{"compound": "HgAg₂GeSSe₃(010) surface", "space_group": "Cm", "system": "slab thickness = 12.4 Å", "method": "MS-B86bl", "remark": "doubtful: it includes the strain energy of another functional's geometry", "surface energy γ [J m⁻²]": 0.1}
{"compound": "InCuAgAu(112̄0) surface", "space_group": "P3m1", "system": "slab thickness = 6.0 Å", "method": "SOGGA", "remark": "doubtful: it includes the strain energy of another functional's geometry", "surface energy γ [J m⁻²]": 0.9}
{"compound": "Sn₂NiMg(100) surface", "space_group": "Cmmm", "system": "slab thickness = 9.2 Å", "method": "DFT (r2SCAN)", "surface energy γ [J m⁻²]": 0.9}
{"compound": "AgPdF₄(001) surface", "space_group": "P2₁/c", "system": "slab thickness = 11.2 Å", "method": "SevenNet-l3i5 (machine-learned potential)", "surface energy γ [J m⁻²]": 0.2}
{"compound": "Mg2Ti4CN", "space_group": "P-3m1", "system": "(11-20) surface, 6.1 Å film", "method": "PET-MAD-S 1.6 (machine-learned potential)", "surface energy γ [J m⁻²]": 2.2}
{"compound": "CuIrBa(100) surface", "space_group": "C2/m", "system": "slab thickness = 15.9 Å", "method": "DFT (r2SCAN)", "surface energy γ [J m⁻²]": 0.6}
{"compound": "AgSbS", "space_group": "Pnma", "system": "(100) surface, 18.5 Å film", "method": "PET-MAD-S 1.6 (machine-learned potential)", "surface energy γ [J m⁻²]": 0.2}
{"compound": "Pt3Bi4Te2", "space_group": "P31m", "system": "(10-10) surface, 12.2 Å film", "method": "PET-OMat-S (machine-learned potential)", "surface energy γ [J m⁻²]": 0.5}
{"compound": "RhNaS₂(112̄0) surface", "space_group": "P3̄m1", "system": "slab thickness = 5.4 Å", "method": "hybrid DFT (HSE06)", "remark": "doubtful: it includes the strain energy of another functional's geometry", "surface energy γ [J m⁻²]": 1.2}
{"compound": "delafossite InAgO₂(101̄0) surface", "system": "slab thickness = 5.7 Å", "method": "DFT (r2SCAN)", "surface energy γ [J m⁻²]": 1.4}
{"compound": "La₅PAs₄(010) surface", "space_group": "Immm", "system": "slab thickness = 9.1 Å", "method": "vdW-DF3-opt1", "remark": "doubtful: it includes the strain energy of another functional's geometry", "surface energy γ [J m⁻²]": 0.8}
{"compound": "InAuZr(110) surface", "space_group": "F4̄3m", "system": "slab thickness = 6.8 Å", "method": "PET-MAD-S 1.6 (machine-learned potential)", "surface energy γ [J m⁻²]": 1.6}
{"compound": "ZnW₂Ti₃(110) surface", "space_group": "P4/mmm", "system": "slab thickness = 4.5 Å", "method": "PET-OMat-S (machine-learned potential)", "surface energy γ [J m⁻²]": 2.0}
{"compound": "SnAgPd₂(110) surface", "space_group": "Fm3̄m", "system": "slab thickness = 9.0 Å", "method": "HSE12", "remark": "doubtful: it includes the strain energy of another functional's geometry", "surface energy γ [J m⁻²]": 1.0}
{"compound": "BiIn(101) surface", "space_group": "P4/nmm", "system": "slab thickness = 10.4 Å", "method": "hybrid DFT (HSE06)", "remark": "doubtful: it includes the strain energy of another functional's geometry", "surface energy γ [J m⁻²]": 0.3}
{"compound": "Zn₂TiMg(110) surface", "space_group": "Fm3̄m", "system": "slab thickness = 6.7 Å", "method": "r2SCAN+D3(BJ)", "surface energy γ [J m⁻²]": 1.6}
{"compound": "AuGeP₂(110) surface", "space_group": "I4̄2d", "system": "slab thickness = 9.8 Å", "method": "PET-OMat-S (machine-learned potential)", "surface energy γ [J m⁻²]": 0.5}
{"compound": "NiCoB(010) surface", "space_group": "Fdd2", "system": "slab thickness = 6.9 Å", "method": "DFT (PBEsol)", "surface energy γ [J m⁻²]": 2.7}
{"compound": "Y3PtZn3Si2", "space_group": "P-62m", "system": "(10-10) surface, 11.7 Å film", "method": "DFT (PBEsol)", "surface energy γ [J m⁻²]": 1.5}
{"compound": "Zn₄Rh₂Mg₃(100) surface", "space_group": "C2/m", "system": "slab thickness = 12.5 Å", "method": "SevenNet-l3i5 (machine-learned potential)", "surface energy γ [J m⁻²]": 1.1}
{"compound": "MnCaSb₂(100) surface", "space_group": "P4/nmm", "system": "slab thickness = 10.7 Å", "method": "DFT (r2SCAN)", "remark": "not the ground state; doubtful: it includes the strain energy of another functional's geometry", "surface energy γ [J m⁻²]": 0.9}
{"compound": "TiZrSi(001) surface", "space_group": "I4/mmm", "system": "slab thickness = 7.3 Å", "method": "DFT (r2SCAN)", "surface energy γ [J m⁻²]": 1.8}
{"compound": "VNi2Zn", "space_group": "P4/mmm", "system": "(110) surface, 7.2 Å film", "method": "DFT (r2SCAN)", "surface energy γ [J m⁻²]": 2.4}
{"compound": "AlInCu₂S₂Se₂(100) surface", "space_group": "C2", "system": "slab thickness = 5.5 Å", "method": "DFT (r2SCAN)", "surface energy γ [J m⁻²]": 0.8}
{"compound": "CdKAs(100) surface", "space_group": "P4/nmm", "system": "slab thickness = 6.8 Å", "method": "PET-OMat-S (machine-learned potential)", "surface energy γ [J m⁻²]": 0.4}
{"compound": "Cd₆S₂Se₃Te(101̄0) surface", "space_group": "P31m", "system": "slab thickness = 6.4 Å", "method": "DFT (PBEsol)", "surface energy γ [J m⁻²]": 0.4}
{"compound": "Ru2CoAl3", "space_group": "P4/mmm", "system": "(101) surface, 5.6 Å film", "method": "DFT (r2SCAN)", "remark": "doubtful: it includes the strain energy of another functional's geometry", "surface energy γ [J m⁻²]": 2.8}
{"compound": "Sc₅S₂(001) surface", "space_group": "C2/c", "system": "slab thickness = 6.2 Å", "method": "DFT (r2SCAN)", "surface energy γ [J m⁻²]": 1.3}
{"compound": "NiPdFe₂(100) surface", "space_group": "I4/mmm", "system": "slab thickness = 7.2 Å", "method": "DFT (PBEsol)", "surface energy γ [J m⁻²]": 2.5}
{"compound": "Ni₃Co₂(110) surface", "space_group": "I4/mmm", "system": "slab thickness = 5.2 Å", "method": "DFT (PBEsol)", "surface energy γ [J m⁻²]": 2.9}
{"compound": "Nb₂ScB₄(010) surface", "space_group": "Immm", "system": "slab thickness = 6.7 Å", "method": "DFT (r2SCAN)", "surface energy γ [J m⁻²]": 3.9}
{"compound": "Sn₂Ta(100) surface", "space_group": "Fddd", "system": "slab thickness = 5.6 Å", "method": "hybrid DFT (HSE06)", "remark": "doubtful: it includes the strain energy of another functional's geometry", "surface energy γ [J m⁻²]": 1.1}